First-principles data

RPBE against the same structure run on KAuO2 (space group Immm), compare: structure finished: RPBE energy above the lower-energy polymorph in the attempt's report = -51 meV/atom
DFT (r2SCAN) run on rhombohedral NaZrS2 (space group R-3m) finished: density = 3.74 g/cc, formation energy with respect to competing phases = 9 meV/atom, cohesion energy = 4.91 eV per atom, DOS(EF) = 0.37 per eV per atom